DFT results

With HISS, we obtain for N on O's site near the interface of amorphous Al2O3 on amorphous InGaZn4O7 (5.2 Å into the amorphous Al2O3 from interface 1, at a site bonded to 3 Al) (remark: one site in one model; a metastable level in HSE06; the same calculation in HSE06 missed its lab check) an ε(+1/0) − E_VBM, a-InGaZn4O7 of 2.64 eV and an ε(0/-1) − E_VBM, a-InGaZn4O7 of 2.64 eV.